Calculations on TbNi2Sn2 in P21/m with a learned potential, quasi-harmonic to first order, on a structure that the potential relaxed and DFT didn't yield an average linear thermal expansion coefficient at 300 K (machine-learning potential) of 11.1 ppm/°C, a linear thermal expansivity α averaged over 300–1000 K with a machine-learned force field of 11.5 ppm/°C, a Grüneisen γ (300 K, ML potential) of 1.72 and a thermal pressure coefficient αK_T at 300 K (MLIP) of 3.59 MPa/K.
With r2SCAN+rVV10, we obtain for orthorhombic K<sub>2</sub>CaHg in Pbcm a lowest principal plasma energy of 2.58 eV, a flat-surface solar absorptance of 29 %, a localized surface plasmon resonance quality factor −ε<sub>1</sub>/ε<sub>2</sub> at 555 nm of 1.64, a 555 nm reflectivity of 69 %, a visible light transmittance of a film 10 nm thick of 69 % and a polarization-dependent reflectance difference (555 nm) of 15 points.
With r2SCAN, we obtain for tetragonal Sc<sub>4</sub>Pt<sub>3</sub> in P4/mmm a formation energy per atom of -1.1 eV atom⁻¹.
With r2SCAN, we obtain for KNbO2 in P63/mmc (gap: HSE06, wavelength: 589, thickness: 500) a computed Kane energy at the minimum direct band gap of 2.97 eV.
Calculations on hexagonal KSbTe<sub>2</sub> in P6<sub>3</sub>/mmc with r2SCAN+rVV10 yield a frequency of the lowest Γ-point optical mode of 27 cm-1 and a top of the phonon spectrum at Γ with the LO–TO correction applied of 170 cm-1.
Calculations on trigonal GaSeBr in P3m1 with r2SCAN+rVV10 yield a formation energy per atom of -0.8 eV atom⁻¹.
With r2SCAN, we obtain for tetragonal ZrTi<sub>3</sub>As<sub>2</sub> in I4/mmm a r2SCAN resistivity of a square wire of width 8 nm at 300 K of 31.9 micro-ohm cm.
Calculations on orthorhombic TlVO<sub>3</sub> (thallium metavanadate) in Pbcm with r2SCAN+rVV10, averaged at 300 K yield an average hole effective mass of 2.09 m_0.
With PBEsol, we obtain for cubic LiRh<sub>2</sub>Sb in Fm-3m a mean linear thermal expansion coefficient at 300 K (full QHA, PBEsol) of 10.9 ppm/°C and a fraction of the positive contribution to thermal expansion canceled by modes with negative Grüneisen parameters at 300 K (PBEsol) of 0.0 %.
Calculations on rhombohedral TiGe<sub>2</sub>O<sub>6</sub> in R3 with HSE06 yield a computed E<sub>gap</sub> of 4.5 eV.
Calculations on cubic Sc<sub>3</sub>GaN<sub>4</sub> in Pm-3m with r2SCAN+rVV10 yield a calculated density of 4.95 g/cm^3, an energy above the lowest-energy combination of other phases of 178 meV per atom and a cohesive energy of 6.05 eV atom⁻¹.
With PBE, we obtain for hexagonal PdPtAs in P-62m a volume per atom of 16 A^3/atom.